Computed values

Within r2SCAN+rVV10, cubic PbS(100) grown on orthorhombic Pb2OClF(001), coincidence cell 2 is found to have a work of interfacial separation of 0.429 J/m2, a shortest distance across the interface of 2.36 Å and an interface dipole potential step ΔV of -0.308 eV.